First-principles data

We ran HSE06 on a Zr-for-Nb substitution in niobium monosulfide [P3m1, no. 156] (1 in 18) and found that its substitution energy is -1.38 eV.
When an Ir-for-Si substitution in alpha-quartz silica (1 in 9) is calculated with PBEsol, the substitution energy is 9.98 eV.
We ran r2SCAN on a P-for-Te substitution in Sb₃Te₂ [R3̄m, no. 166] (1 in 26) and found that its substitution energy is 1.09 eV.
When an In-for-W substitution in WRh₃ [P6₃/mmc, no. 194] (1 in 6) is calculated with PBEsol, the substitution energy is 0.40 eV.
We ran r²SCAN+SOC on a N-for-S substitution (site 2 of 2) in Ca₂Y₃S₆ [C2/m, no. 12] (1 in 18) (remark: doubtful: it includes the strain energy of another functional's geometry) and found that its substitution energy is 1.63 eV.
We ran r2SCAN on a Ba-for-Sr substitution in SrCuIn₃ [I4mm, no. 107] (1 in 5) and found that its substitution energy is -0.09 eV.
We ran LDA on a N-for-O substitution in MgCdZn₂O₄ [I4̄, no. 82] (1 in 16) (remark: doubtful: it includes the strain energy of another functional's geometry) and found that its substitution energy is 4.75 eV.
We ran HSE06 on a Cl-for-O substitution in MnRhAsO [P4/nmm, no. 129] (1 in 8) (remark: doubtful: it includes the strain energy of another functional's geometry) and found that its substitution energy is 1.37 eV.
When an In-for-Hg substitution (site 1 of 3) in Hg₅O₄Br₂ [Ibam, no. 72] (1 in 20) is calculated with r2SCAN (remark: doubtful: two programs disagree under PBEsol), the substitution energy is -2.56 eV.
We ran rev-vdW-DF2 on As substituting for Ga in Ta2GaC MAX phase [P63/mmc] (1 in 8) (remark: doubtful: it includes the strain energy of another functional's geometry) and found that its substitution energy is 0.49 eV.
When a Cd-for-Cu substitution in CaCuAs [P31m, no. 157] (1 in 9) is calculated with PBEsol, the substitution energy is 0.61 eV.
We ran HSE06 on a Hf-for-Ti substitution in Ti₂AlSn [P4/mmm, no. 123] (1 in 16) and found that its substitution energy is 0.21 eV.
When a Nb-for-W substitution (next to 11 Pd and 1 W) in W₃Pd₁₃ [Amm2, no. 38] (1 in 6) is calculated with MACE-MPA-0 (machine-learned potential), the substitution energy is -1.36 eV.
We ran PBEsol on Nb substituting for Si in orthorhombic PtSi [Pnma] (1 in 16) and found that its substitution energy is 1.76 eV.
When a P-for-N substitution (next to 6 Hf) in Hf₃ZrCN₂ [R3m, no. 160] (1 in 8) is calculated with r2SCAN (remark: doubtful), the substitution energy is 2.44 eV.
We ran r²SCAN-L on a Nb-for-Zr substitution in ZrMoAl₆ [P4/mmm, no. 123] (1 in 4) and found that its substitution energy is 0.08 eV.